Computed values

crystal, symmetry, system, method, remark, result
aqueous complex formation ([Hf(OH)2(H2O)6]^2+ + C7H6O3 = [Hf(C7H4O3)(H2O)6]^2+ + 2 H2O), -, "ligand, in any protonation state: salicylate", ωB97M-V/C-PCM//B3LYP-D4 with no outer waters, "not checked against measurements, and ωB97M-V/SMD's mean absolute error on binding constants is 9.3 log units", logarithm of the equilibrium constant (log_10 K) at 25 °C 1.8
HCHO on Ru(0001) with 5.9 preadsorbed Cl atoms per nm², -, supercell area of 1.02 nm², optB88-vdW//rev-vdW-DF2, the same calculation in rev-vdW-DF2 missed its lab check on clean surfaces, adsorption energy ΔE_ads (exothermic negative) -0.91 eV; adsorption energy difference from the bare surface (positive if weaker) 0.45 eV
an N vacancy near the interface of Al2SiO5 on GaN(0001), -, "1.5 Å into the GaN from interface 1, the Ga face, (0001), of GaN against Al2SiO5, at a site bonded to 4 Ga", HISS, one site in one model; a metastable level in HSE06; the defect moves or rebonds away from this site; the same calculation in HSE06 missed its lab check, thermodynamic charge transition level ε(+1/0) referenced to the GaN valence band maximum 3.97 eV
bixbyite indium oxide, Ia-3, "V_In-Ga_In pair, 6-fold O-coordinated In site (mean distance 2.19 Å) and 6-fold O-coordinated In site (mean distance 2.19 Å), total magnetic moment 3 μB for q = +2 and 2 μB for q = +1", r2SCAN, the same atoms are lower as another defect, generalised configuration coordinate offset ΔQ between the +2 and +1 charge states 4.09 amu^½ Å; largest single-atom relaxation between charge states +2 and +1 0.51 Å
"thermal ALD of Ir on Ir(100) from Ir(EtCp)(cod), then O2, then H2", -, "doses: 10 Pa for 2 s then 100 Pa for 10 s then 100 Pa for 10 s, with 5 s purges, cod: 1,5-cyclooctadiene", a mean-field microkinetic model on optB88-vdW//rev-vdW-DF2 (worse than guessing on published processes), "this model missed its lab check; the model has no sink for the precursor's carbon, so any that stays limits growth; no sign that the precursor is stable; near this end, the outcome rests on a by-product's vapour pressure, which is very unsure; near this end, etching may be this functional's error", "atomic layer deposition window, upper temperature (scanned 50–400 °C) 375 °C"
β-Si3N4(0001) with surface densities of 6.0 nm⁻² for NH2 and 6.0 nm⁻² for NH, -, "band of the scissor of NH2 bonded to Si (the lower in wavenumber of 2 such; 2 modes per cell) at the reacting site after the step Ru(chd)(CO)3 → Ru(chd)(CO)2* + CO (chd = 1,3-cyclohexadiene), 1.5 nm² surface cell", rev-vdW-DF2, such values missed their lab check in r2SCAN+rVV10; the product may have lower forms, intensity-weighted harmonic frequency ΣI_iω_i/ΣI_i 1480 cm-1
amorphous In-Ga-O with In:Ga = 1:2, -, "In atom (bonded to 6 O; to 5 O without the defect; 3.37 Å from the defect) at an O vacancy (charge +2; the missing O was bonded to 3 Ga; nearest metals Ga at 2.1 Å, Ga at 2.4 Å, Ga at 2.5 Å, In at 3.2 Å and Ga at 3.3 Å)", LAK on r²SCAN geometries, "such values missed their lab check, which had only other elements; a learned potential made the glass", ¹¹⁵In NMR quadrupolar coupling parameter C_Q -113 MHz
gas-phase dissociation Ti(NMe2)3(SMe) → Ti(NMe2)2(SMe) + NMe2, -, -, ωB97M-V//ωB97X-D3(BJ), not checked against measurements, BDE(0 K) 3.26 eV
aqueous cleavage of the Sn-O bond of Sn(CH3)(OH)2-OSn(OH)2CH3 (a cluster model of a tin-oxo resist) by Cl⁻, -, "3 additional explicit water molecules, 1 M etchant, pathway in which the metal first binds the incoming group", r²SCAN-D4/SMD//B3LYP-D4, "this method missed its lab check; the change with temperature is unreliable; the metal has fewer neighbors than in many solids, so may react far more easily than its film; the metal may hold too few waters; ωB97M-V's barriers on metals are below measured ones; forms with a further bridge, which can be much lower, were left out", log10 of the reaction rate per bond in 1/s from the Eyring equation at 80 °C with 1 M etchant 8.8
"hydroxylated (-111) surface of monoclinic HfO2, bearing 2.3 terminal and 2.3 bridging OH groups per square nanometre", -, "reaction O-H* + O-Ga(OH)2* → (O)2Ga(OH)* + H2O (condensation; following O-H* + GaMe3 → O-GaMe2* + CH4 and then O-GaMe2* + H2O → O-GaMe(OH)* + CH4 and then O-GaMe(OH)* + H2O → O-Ga(OH)2* + CH4; the grafted Ga is bonded to one O and one OH of the surface), 1.31 nm² supercell", ωB97M-V//r²SCAN+rVV10, not checked against measurements, "E_act 1.45 eV; reverse reaction barrier relative to the adsorbed product state 0.35 eV; overall barrier height, largest energy difference between any state and a later, higher one, counting desorption 2.22 eV"
HfZrO4 (HZO), Pc, "F_O-C_O pair, polar orthorhombic phase, Hf and Zr in alternate (001) planes, charge -2, spin 1/2, on the O site with 1 Hf and 2 Zr at a mean 2.11 Å and the O site with 2 Hf and 2 Zr at a mean 2.19 Å, about C1 symmetry, nucleus: Hf with 7 O at 2.05 to 2.26 Å, 3.23 Å from the atom with the most spin", r²SCAN on HSE06 geometries, -, Voronoi spin population of the atom 0.080 electrons
aqueous oxidation of the Si-H bond of SiH3-H by H2O2 with F⁻, -, "stepwise oxidation mechanism, with 3 additional explicit waters, etchant as a preformed complex at 1 M", ωB97M-V/SMD//B3LYP-D4, this method missed its lab check, "Gibbs energy change ΔG for forming the prereaction complex from the separated reactants at 25 °C 19.3 kJ mol⁻¹; free energy of activation from the separated reactants to the first transition state at 25 °C (Si–O bond formation with 2 hydrogen transfers) 73.8 kJ mol⁻¹; ΔG of the adduct intermediate with respect to the separate reactants at 25 °C 73.4 kJ mol⁻¹; ΔG(TS2) vs. separated reactants (O–H formation, Si–H and O–O scission, H transfer, 25 °C) 123.6 kJ mol⁻¹; free energy of the product complex with respect to the isolated reactants at 25 °C -404.0 kJ mol⁻¹"
IrSi growth on Si-terminated IrSi(011) (unit cell with b < a < c) by thermal ALD with sequential pulses of Ir(acac)3 and SiH3CH3, -, "doses: 10 Pa for 2 s then 100 Pa for 10 s, with 5 s purges, acac: acetylacetonate", a mean-field microkinetic model on RPBE//rev-vdW-DF2 (worse than guessing on published processes), "this model missed its lab check; growth from the precursor alone may be false; the model has no sink for the precursor's carbon, so any that stays limits growth; no growth of IrSi; that may be false, as this functional puts deposition too far uphill; not yet steady", net growth per cycle of iridium at a deposition temperature of 100 °C 0.00 atoms/nm²; net growth per cycle of silicon at a deposition temperature of 100 °C 0.010 atoms/nm²
bare Mo(110), -, "band of the torsion of CH3 bonded to three Mo (mixed with the rock of CH3 bonded to three Mo; one mode per cell) at the reacting site after the step AlMe2(OiPr) → AlMe(OiPr)* + Me*, 1.1 nm² cell", rev-vdW-DF2, not checked against measurements; the product may have lower forms, out-of-plane IR intensity per cell 0.0 km/mol
monoclinic zirconia, -, "Ta_Zr-Sr_Zr pair, charge -2, spin 1/2, about C1 symmetry, nucleus: O with 1 Ta at 1.95 Å, 1 Zr at 1.98 Å and 1 Sr at 2.29 Å, 1.95 Å from the atom with the most spin", r²SCAN on HSE06 geometries, -, electric quadrupole interaction constant eQV_zz/h of O-17 2.38 MHz; Voronoi spin population of the atom 0.011 electrons
bare TiSi2 (001) substrate (C54 phase), -, "C atom (in C3H8N; bonded to 3 H and C) of reacted Ti(NEtMe)4 (split into C9H24N3Ti (on Si and Ti) and C3H8N (on Ti)), coverage 0.64 × 10¹⁴ cm⁻²", PBEsol ΔSCF on r²SCAN+rVV10 geometries, "not checked against measurements; the thin slab distorts; the surface is metastable, as it has a lower form; other products may be lower", "core-level C 1s binding-energy shift (relative to C bonded to 3 H and C in gaseous Ti(NEtMe)4, after adding the adsorbate-free surface's work function) -1.28 eV"
(10-10) surface of GaN with one NH2 group on each outermost gallium atom and one hydrogen atom on each outermost nitrogen atom, -, "reaction N-GaMe2* + N → N-GaMe(CH2)* + NH (hydrogen abstraction by a radical; following N-H* + GaMe3 → N-GaMe2* + CH4; the grafted Ga is bonded to one N and one NH2 of the surface), cell area 0.99 nm²", r²SCAN+rVV10, not checked against measurements, "reaction barrier with respect to the adsorbed initial state 0.71 eV; ΔETS (vs. separated reactants) 0.63 eV; reverse barrier height measured from the adsorbed product state 0.12 eV; largest energy rise from any state to any later state along the reaction coordinate, including product desorption 0.83 eV"
wurtzite Al0.75Sc0.25N co-doped with Ca (8.33% of cation sites) and Zr (8.33% of cation sites), -, "zero external stress, single Al28Sc12Zr4Ca4N48 SQS cell, lowest-lying free (unconstrained) switching path found, 48-f.u. cell", HSE06 on r²SCAN+rVV10 geometries, not checked against measurements, energy barrier for polarization reversal 47.4 meV per formula unit
diamond-cubic germanium, Fd-3m, "Ir_Ge defect, charge state -1", r2SCAN, "rough, as its electronic state depends on the k-points", d(Ir–Ge) for the 3 closest Ge atoms 2.35 Å; Ir–Ge stretching force constant for the 3 nearest Ge neighbors 11.1 eV/Å²; d(Ir–Ge) for the 4th nearest Ge atom 2.37 Å; k_stretch(Ir–Ge) for the 4th nearest Ge 10.8 eV/Å²
cubic Au (gold), Fm-3m, Rh dissolved, optB86b-vdW on r²SCAN geometries, the same calculation in r2SCAN missed its lab check on differences between solutes, "activation energy for vacancy-mediated diffusion at equilibrium, referenced to the most stable site 2.01 eV"
"bare Si(100), with buckled dimers (p(2×2))", -, "Mo atom (in Cl3Mo; bonded to 3 Cl, and to 3 Si of the surface) of reacted MoCl5 (split into Cl3Mo (on Si) and 2 × Cl (on Si)), coverage 0.85 per nm²", r²SCAN ΔSCF on r²SCAN+rVV10 geometries, "its lab check passed, but had no case like this; its calibration, in a metal, may not carry over; other products may be lower; about the mean of a spin-split line; less sure for a transition metal in a compound", "EB(Mo 3d5/2) (adsorbate-free surface E_vac = 0, calibrated to one experimental line) 233.32 eV"
reaction Cu(hfac)(vtms)(g) + 2 Al(CH3CH(CH2)CH3)3(g) → CuAl2(s) + vtms(g) + 19/8 CH3C(CH2)CH3(g) + 13/2 CH2CCH2(g) + 2 H2O(g) + 6 HF(g), -, "hfac: hexafluoroacetylacetonate, vtms: vinyltrimethylsilane, SiC5H12", r²SCAN+rVV10//rev-vdW-DF2, "this method missed its lab check, putting depositions too far uphill", electronic contribution to the reaction energy 14.03 eV; reaction free energy at 200 °C with each gas at 1 bar 1.47 eV; reaction free energy at 300 °C with each gas at 1 bar -0.89 eV; reaction free energy at 400 °C with each gas at 1 bar -3.24 eV
the reaction Rh(Cp)* → Rh(cyclo[CCHCHCHCH])* + H* on Si-terminated MnP-type RhSi(011) (axes b < a < c) precovered with 15.2 Si per nm², -, 1.58 nm² cell, optB88-vdW//rev-vdW-DF2, the same calculation in rev-vdW-DF2 missed its lab check on clean surfaces' barriers; the surface itself rearranges; an adsorbed state may be short-lived, reverse activation energy relative to the separately adsorbed products 2.00 eV
cubic Mg3CdTe4, P-43m, "B_Te defect, alloy with ordered site occupancies", DD-RSH-CAM, a lower state may be missing; a charge may not be stable; a further charge may be stable, highest stable charge state 5 e